Simulation summary

crystal & system & functional & remark & E_seg vs. substitutional solute in bulk Cu (E_seg < 0: segregation favored) [eV] \\
\hline
Bi at the Σ9 (114)[1-10] symmetric tilt grain boundary in fcc Cu & substituting on the most compressed Cu site, one solute atom per 1.08 nm² & DFT (r2SCAN) & this method missed its lab check & -0.05 \\